Simulation summary

Crystal  Symmetry  System  Theory  Computed Eg [eV]  experiment
O8Si3Zr  C2/m  -  HSE06@PBE  5.21  -
2H-tungsten diselenide  P63/mmc  +4.5% equibiaxial strain in (0001)  GFN1-xTB (tight binding)  0.92  WSe2 (P63/mmc): band gap = 1.2 eV (n-type)
CuPt3  Pmmm  P = 10 GPa  LAK  0.00  -
AlGaIn2N4  P3m1  +1.5% equibiaxial strain in (11-20)  SCAN  0.77  -
O5WZr  I4mm  -  DFT (LDA)  1.30  -
CaCu2Se4Sr  P4/mmm  -0.75% equibiaxial strain in (100)  DFT-PBE  0.00  -
InGa3P4  R3m  +2.4% biaxial strain in the (11-20) plane  DFT-PBEsol  0.63  -
Cd3HgTe6Zn2  Cm  -  HSE06@PBE  1.12  -